Computed values

compound & system & theory & remark & result \\
\hline
near-interface trivalent germanium (two Ge back bonds, one O back bond), HfO$_2$ on Ge(001) & 0.4 Å into the Ge from interface 2, the lower (001) face of Ge against HfO2, total charge 0, reaction: Ge• + H2O → Ge-OH + H & RPBE & one path at one site in one model; the start was held apart, and is no minimum; the released atom ends up bonded, not free; may include a change elsewhere in the stack; the path dips below its start; not checked against measurements & IS energy referenced to the separated reactants, neutral dangling bond and gas-phase H$_2$O 0.73 eV \\
a Ge dangling bond (backed by two Si and one Ge) near the interface of SiO2 on relaxed Si0.5Ge0.5(001) & 1.4 Å into the Si0.5Ge0.5 from interface 1, total charge 0, reaction: Ge• + H2O → Ge-OH + H & HISS & one path at one site in one model; the released atom ends up bonded, not free; not checked against measurements & IS energy referenced to the separated reactants, neutral dangling bond and gas-phase H$_2$O 0.12 eV; transition-state energy relative to the isolated neutral dangling bond and gas-phase H$_2$O 1.92 eV; energy of the reaction-path end point relative to the neutral dangling bond and H$_2$O at infinite separation 0.92 eV \\